Calculated properties

RbRhSe2 in R-3m
functional: r2SCAN
formation energy: -0.8 eV atom⁻¹

MnRhSi in P-62m
functional: r2SCAN
DOS at EF: 0.25 per eV per atom